{"formula": "MgIn6Te7", "sg": "No. 148", "xc": "r²SCAN", "volume [Å³/atom]": 29.8}